Within RPBE, diffusion of the Si vacancy along the coincidence interface of tetragonal MoSi2(110) with N-terminated wurtzite AlN(000-1) (4:9 coincidence cell, rotation angle 0.1°, AlN strained by -2.8% and -3.1%) (remark: the same calculation in r2SCAN missed its lab check; an idealized interface) is found to have a migration activation energy Ea,m parallel to [-111] of 1.07 eV, an Em in the plane, perpendicular to [-111] of 1.55 eV, a lowest activation energy for migration along the boundary minus that in the bulk of 0.54 eV and a migration barrier in the easiest direction minus the bulk's, plus the segregation energy of -0.75 eV. Within GGA-PBEsol, diffusion of silver-site gold via silver vacancies in elemental silver (Ag) in Fm-3m, cubic (path: the lowest for long-range travel) is found to have a migration energy barrier of 0.83 eV. diffusion of the Co vacancy along the coincidence interface of Si-terminated CoSi2(111) with Ru(0001) (coincidence lattice with 7:13 surface cells, θ = 5.2°, ε(Ru) = 2%, 2%) was studied in GGA-PBEsol (remark: the same calculation in r2SCAN missed its lab check; an idealized interface), where its migration activation energy Ea,m parallel to [-101] equals 2.09 eV, its migration activation energy Ea,m parallel to [1-21] equals 2.09 eV, its lowest activation energy for migration along the boundary minus that in the bulk equals -0.47 eV and its migration barrier in the easiest direction minus the bulk's, plus the segregation energy equals -0.94 eV. Within HSE06 hybrid DFT, Ta_i migration in diamond cubic silicon (path: the lowest for long-range travel, charge 0) (remark: a change of spin could lower the barrier) is found to have a migration energy barrier of 2.58 eV. Ag migration by the vacancy mechanism in TiB2 in P6/mmm (on Ti's site, paired with a vacancy of Ti) was studied in optB86b-vdW on r2SCAN geometries (remark: not checked against measurements; activation energies built on it missed their lab check), where its Em in the (001) plane equals 5.15 eV, its upper bound on the 3D migration barrier equals 8.69 eV and its highest saddle-point energy for solute jumps, relative to the most stable solute–vacancy pair equals 1.17 eV. Within PBEsol on r2SCAN geometries, vacancy-mediated migration of aluminum in molybdenum (Mo) in Im-3m, cubic (substitutional on the Mo site, paired with V_Mo) (remark: not checked against measurements) is found to have a 3D migration barrier of 1.35 eV, a highest saddle-point energy for solute jumps, relative to the most stable solute–vacancy pair of 0.67 eV and a solute–vacancy binding energy (positive = attractive) of 0.02 eV. H_i migration in cubic scandium(III) oxide in Ia-3, cubic (path: the lowest for long-range travel, charge +1) was studied in HSE06 hybrid DFT (remark: not checked against measurements), where its migration energy barrier equals 0.93 eV, its activation volume for migration (positive when the barrier increases with pressure) equals 1.0 Å3, its lowest slope of migration energy vs. tensile biaxial strain in the (001) plane among hop orientations equals -52 meV/%, its strain derivative of the migration barrier for biaxial strain in the (001) plane (tensile positive), maximum over orientations equals 39 meV/%, its lowest (signed) strain coefficient of the migration energy among orientations, under uniaxial tension along [110] equals -33 meV/% and its largest (most positive) strain coefficient of the migration energy among orientations, under uniaxial tension along [110] equals 19 meV/%. Vacancy-mediated migration of titanium in ditungsten nitride (W2N) in I4_1/amd, tetragonal (substitutional on the W site, paired with V_W) was studied in r2SCAN meta-GGA (remark: not checked against measurements; may be off by 1 eV or more, as the host rearranges round the W vacancy; the host's order may not be its lowest; the ideal crystal is unstable in this method; activation energies built on it missed their lab check), where its 3D migration barrier equals 6.42 eV and its highest saddle-point energy for solute jumps, relative to the most stable solute–vacancy pair equals 6.42 eV. O migration by the interstitial mechanism in rock-salt TiN in Fm-3m (path: the lowest for long-range travel) was studied in GGA-PBEsol (remark: not checked against measurements), where its migration energy barrier equals 1.14 eV, its activation volume for migration (positive when the barrier increases with pressure) equals 0.6 Å3, its strain derivative of the migration barrier for biaxial strain in the (001) plane (tensile positive) equals -18 meV/% and its strain derivative of the migration barrier for uniaxial stress along [100] (tensile strain positive) equals -8 meV/%. Within RPBE, the aluminum vacancy at the calcium-terminated (111) face of Al2Ca in the C15 structure (as-cleaved surface cell kept, top atoms shifted to the lowest minimum found) (remark: the same calculation in r2SCAN missed its lab check on pure metals' adatoms; this form of the face wouldn't be stable in equilibrium) is found to have a migration energy barrier of 2.18 eV and an effective diffusion barrier, formation energy plus migration barrier, stoichiometric crystal at 300 °C of 3.42 eV. a single silicon atom adsorbed on the Rh/Si-terminated (101) face of RhSi in the MnP structure (as-cleaved surface cell kept, top atoms shifted to the lowest minimum found) was studied in r2SCAN meta-GGA (remark: this method missed its lab check on pure metals' adatoms), where its barrier height for migration along the [010] direction equals 0.36 eV, its ΔEf + ΔEm for diffusive transport along [010], stoichiometric crystal at 300 °C equals 1.36 eV and its energy barrier for migration parallel to [010] from the lowest metastable minimum on the path equals 0.10 eV. Vacancy-mediated migration of copper in AlCTa2 in P6_3/mmc, hexagonal (substitutional on the Al site, paired with V_Al) was studied in optB86b-vdW on r2SCAN geometries (remark: not checked against measurements; activation energies built on it missed their lab check), where its Em in the (001) plane equals 0.66 eV and its highest saddle-point energy for solute jumps, relative to the most stable solute–vacancy pair equals 0.56 eV. an adsorbed scandium atom on the Al/Sc-terminated (211) facet of Al3Sc in the cubic L1_2 phase (bulk-terminated, minimum-surface-energy termination) was studied in GGA-PBEsol (remark: the same calculation in r2SCAN missed its lab check on pure metals' adatoms; a lower path may exist), where its activation energy for migration across [01-1] equals 1.62 eV, its diffusion activation energy Q = E_f + Em across [01-1], stoichiometric crystal at 300 °C equals 2.98 eV and its migration energy barrier Em across [01-1] with respect to the path's lowest metastable configuration equals 1.46 eV. diffusion of the Al self-interstitial along the coincidence interface of CoAl(110) with Si-terminated 3C-SiC(111) (8:11 coincidence cell, rotation angle 12.4°, SiC strained by 3.1% and -3.3%) was studied in GGA-PBEsol (remark: the same calculation in r2SCAN missed its lab check; an idealized interface; metastable, as the host can rebuild around the defect; not relaxed in its magnetic state; the interface was relaxed in a higher electronic state), where its migration activation energy Ea,m parallel to [1-10] equals 1.62 eV. Al migration by the interstitial mechanism in NiSi in Pnma (axes b < a < c) was studied in optB86b-vdW on r2SCAN geometries (remark: not checked against measurements), where its energy barrier for migration parallel to [010] equals 1.50 eV, its Em in the (100) plane equals 1.74 eV, its 3D migration barrier equals 1.92 eV, its E_sol of Al at the highest saddle point (μ_Al = E_bulk) equals 3.64 eV, its energy of the true interstitial relative to the lowest-energy configuration, in which it occupies a host site equals 0.78 eV and its migration barrier for purely interstitial diffusion, without occupying a host lattice site equals 0.95 eV. diffusion of the Si vacancy in bulk fluorite NiSi2 was studied in GGA-PBEsol (remark: not checked against measurements), where its activation energy for migration equals 1.25 eV.